1. Ba$_{2}$SnTe$_{2}$Se$_{2}$ (P2$_{1}$/m): r2SCAN+rVV10 d$_{NN}$(Sn–Se) 2.54 Å, d$_{NN}$(Sn–Te) 2.72 Å, d$_{NN}$(Ba–Se) 3.32 Å
2. MgPd$_{2}$Zn (P4/mmm): r²SCAN d$_{NN}$(Mg–Pd) 2.68 Å, d$_{NN}$(Pd–Zn) 2.68 Å
3. RbBaBr$_{3}$ (Pnma): r2SCAN+rVV10 d$_{NN}$(Ba–Br) 3.16 Å, d$_{NN}$(Rb–Br) 3.36 Å
4. PbCdZnF$_{6}$ (P$\bar{3}$1c): r²SCAN d$_{NN}$(Zn–F) 2.03 Å, d$_{NN}$(Cd–F) 2.23 Å, d$_{NN}$(Pb–F) 2.47 Å
5. MnAuZn$_{2}$ (Fm$\bar{3}$m): r²SCAN d$_{NN}$(Au–Zn) 2.68 Å, d$_{NN}$(Mn–Zn) 2.68 Å
6. La$_{2}$Pd$_{4}$GaSi$_{3}$ (P$\bar{4}$m2): r²SCAN d$_{NN}$(Pd–Si) 2.46 Å, d$_{NN}$(Pd–Ga) 2.52 Å, d$_{NN}$(La–Pd) 3.27 Å
7. BiBSe3O9 (P21/c): r²SCAN d$_{NN}$(B–O) 1.45 Å, d$_{NN}$(Se–O) 1.64 Å, d$_{NN}$(Bi–O) 2.28 Å
8. CuPtSe$_{3}$ (C2/m): r²SCAN d$_{NN}$(Cu–Se) 2.34 Å, d$_{NN}$(Pt–Se) 2.50 Å